ordered HgSnS₁.₅Te₀.₅ [Cm]
functional: DFT-r2SCAN
median energy of the optical transitions: 2.502 eV

Ag₃Ti₂ [I4/mmm], 10 GPa
functional: DFT-HSE06
net magnetic moment: 0.45 μB/atom

BiCa₂CsO₅ [Immm]
functional: TASK
calculated smallest direct gap: 2.413 eV

FePtNi14 [Amm2], -2.25% biaxial strain in the (100) plane, other dimensions held
functional: MACE-MPA-0 (machine-learned potential)
energy relative to the unstrained cell: 20.46 meV/atom
mean in-plane stress, positive in tension: -13.80 GPa

Al₄Ag₃ [R3̄m]
functional: PET-OMAD-S (machine-learned potential)
shear modulus (Hill average): 38.64 GPa
Young's modulus (Hill average): 102.1 GPa
elastic constant C11: 131.8 GPa
elastic constant C12: 68.97 GPa
elastic constant C13: 72.49 GPa
elastic constant C33: 176.3 GPa

semseyite (Pb₉Sb₈S₂₁), applied [100]–[010] shear of +1.12%
functional: DFT-HSE06
mean distance to the nearest neighbour: 2.536 Å
shortest distance from S to its first shell of neighbours: 2.393 Å
longest distance from S to its first shell of neighbours: 3.294 Å

ordered Cs₂Rb₀.₅K₀.₅Bi [P6̄]
functional: DFT-HSE06
volume: 55.0 Å³/atom

AuRhBa₄ [C2/m]
functional: MACE-MPA-0 (machine-learned potential)
formation energy: -0.37 eV/atom

SnGa2GeP4 [Fmm2]
functional: LAK
density of states within about 0.2 eV of the Fermi level: 0.239 states/eV per atom

Zn4GeTeSe4 [I4/m]
functional: PET-OMat-S (machine-learned potential)
formation energy: -0.32 eV/atom

NiCo₂Fe₅ [I4/mmm], -1% biaxial strain parallel to (001)
functional: EAM (force field)
volume: 11.4 Å³/atom

Ti2WC2 [P4/mbm]
functional: PET-MAD-S 1.6 (machine-learned potential)
elastic constant C44: 153.2 GPa
Poisson's ratio (Hill average): 0.224
longitudinal speed of sound in a polycrystal: 6.835 km/s
transverse speed of sound in a polycrystal: 4.075 km/s
elastic Debye temperature: 611.7 K

ordered Hg₀.₈Cd₀.₂Se₀.₁S₀.₅Te₀.₄ [Cm]
functional: DFT-PBEsol
density: 8.269 g/cm³
mean distance to the nearest neighbour: 2.558 Å
lattice constant a: 36.88 Å
lattice constant b: 4.101 Å
lattice constant c: 6.896 Å
β of the conventional cell: 96.67 °

MoMnAs [P4/nmm], -1.5% uniaxial strain along [100]
functional: PBEsol+DMFT
largest lasting moment of a d shell in the paramagnet: 2.979 μB
largest instantaneous moment of a d shell: 3.277 μB

Zr3CuAs [Cmcm]
functional: DFT-PBEsol
lowest optical phonon at the zone centre (negative if imaginary): 49.03 cm⁻¹

CdCu₇ [Fm3̄m]
functional: OFR2
volume: 12.4 Å³/atom